crystal; space group; system; functional; remark; result
alpha-Al2O3; R-3c; interstitial Mg, in the lowest form on its migration path; DFT-PBEsol; not checked against measurements; "relaxation volume (charge +2, Fermi level at the valence band top) 11.4 Å³; relaxation volume (charge +2, Fermi level at the conduction band bottom) 27.8 Å³"
NTa₂; P3̄1m, no. 162; Fᵢ migration, highest TS for 2D diffusion in the (001) plane, F coordination: 4 Ta + 2 N; DFT-r2SCAN; -; "Bader charge of F -0.88 e; Bader volume of F 8.3 Å³"
the gas-phase reaction NbMe5 + H2O → NbMe4(OH) + CH4; -; -; PBE0-D3(BJ); -; "magnitude of the transition state's imaginary frequency 1118 cm-1; O-H distance in the transition state (breaking bond) 1.182 Å; Nb-C distance in the transition state (breaking bond) 2.441 Å; C-H distance in the transition state (forming bond) 1.422 Å; Nb-O distance in the transition state (forming bond) 2.183 Å"
Al₈Mo₃; C2/m, no. 12; Mo vacancy defect, cell_angle_beta 101; DFT-PBEsol; "the same calculation in r2SCAN missed its lab check on diffusion in compounds; a lower path may exist"; "migration barrier (along b) 3.64 eV; activation energy of diffusion, formation plus migration (along b, stoichiometric crystal at 300 °C) 5.29 eV; migration barrier counted from the lowest metastable state on its path (along b) 3.29 eV; migration barrier (along c) 4.22 eV; activation energy of diffusion, formation plus migration (along c, stoichiometric crystal at 300 °C) 5.87 eV"
iPrOH adsorbed on a free monolayer of MoS2, with one top S in 16 missing; -; undissociated, 0.72 molecules/nm²; r²SCAN+rVV10; -; "net Bader charge on the adsorbate -0.01 e; vacuum level shift on adsorption -0.23 eV"
reaction Ru(acac)2(CO)2* → Ru(acac)2(CO)* + CO* on Ru/Si-terminated CsCl-type RuSi(110); -; acac: acetylacetonate; harmonic transition-state theory on optB88-vdW//rev-vdW-DF2; the same calculation in rev-vdW-DF2 missed its lab check on barriers; "log10 of the forward rate constant in s⁻¹ (200 °C) 9.5; log10 of the forward rate constant in s⁻¹ (300 °C) 10.0; log10 of the forward rate constant in s⁻¹ (400 °C) 10.4; log10 of the backward rate constant in s⁻¹ (300 °C, per site at unit coverages) -2.5; log10 of the reaction probability per collision from the gas (300 °C) -1.7"
unsupported ultrathin film of rutile-phase GeO₂ (P42/mnm) consisting of 6 cation planes parallel to (101); -; 2×1 surface unit cell, area 46 Å², H₂O adsorbed on both sides, 1 on each; PBEsol on r²SCAN+rVV10 geometries; the same calculation in r2SCAN+rVV10 missed its lab check; "surface energy (mean of both faces, relative to the crystal and free H2O at 0 K) 1.09 J/m²; energy change from the bare film (per H2O taken up, negative if favorable) -1.500 eV"
SiBr2 adsorbed on Si-terminated C49-TiSi2(021) (axes a < c < b); -; -; optB88-vdW//rev-vdW-DF2; "the same calculation in rev-vdW-DF2 missed its lab check on binding energies; some starts fell apart, so it may be short-lived"; "harmonic free energy of adsorption at 10 Pa (200 °C) -0.79 eV; harmonic free energy of adsorption at 10 Pa (300 °C) -0.52 eV; harmonic free energy of adsorption at 10 Pa (400 °C) -0.26 eV"
clean RuAl(110) slab; -; intact adsorbed TaCl5, surface concentration Γ = 1.00 nm⁻²; r²SCAN on r²SCAN+rVV10 geometries; at best metastable, as a reacted form is lower; work function with the adsorbate 5.53 eV
GaInO₄Zn; P2/m, no. 10; complex of a W substitutional on In and a Ga vacancy defect, Ga and Zn ordered in rows, charge +1, spin 1/2, on the In site with 6 O at a mean 2.19 Å, about C1 symmetry, nucleus: O with 2 Zn at 1.96 to 1.97 Å and 1 Ga at 2.15 Å, with the most spin; DD-PBE0 on HSE06 geometries; not fully relaxed; "isotropic ¹⁷O hyperfine coupling a -49.1 MHz; axial ¹⁷O hyperfine coupling b (A∥ = a + 2b) -129 MHz; quadrupole coupling eQVzz/h of ¹⁷O -14.6 MHz; net spin on the atom (in its Voronoi cell) 0.885 electrons"
bare Cu(111); -; "O atom (in OH; bonded to H, and to 3 Cu of the surface) of reacted HO2 (split into OH (on Cu) and O (on Cu)), coverage 1.14 per nm²"; PBEsol ΔSCF on r²SCAN+rVV10 geometries; "not checked against measurements; other products may be lower"; core-level O 1s binding-energy shift (relative to O bonded to 2 H in gaseous H2O, after adding the adsorbate-free surface's work function) -3.70 eV
amorphous-phase Ga₂O₃; -; "O atom (neighbours Ga at 1.89 Å (which has 5 O), Ga at 1.90 Å (4 O), Ga at 1.93 Å (4 O); 3.84 Å from the defect) at an O vacancy (charge +2; the missing O was bonded to 3 Ga; nearest metals Ga at 1.7 Å, Ga at 2.0 Å, Ga at 2.0 Å, Ga at 3.0 Å and Ga at 3.5 Å), spectral broadening 1 eV, measured ZnO peak used as the energy calibration standard"; r²SCAN with a full core hole; "not checked against measurements; a learned potential made the glass; includes a lasting rearrangement of the glass"; "peak cross-section of the O K-edge absorption (1st of 3 peaks) 1.39 Mb; peak cross-section of the O K-edge absorption (2nd of 3 peaks) 0.81 Mb; peak cross-section of the O K-edge absorption (3rd of 3 peaks) 0.42 Mb"